First-principles data

the (010) monoclinic In₃AlN₂As₂ surface [Cm] (3.6-Å-thick slab) was studied in r²SCAN+rVV10, where its conduction band minimum below the vacuum level equals 3.71 eV.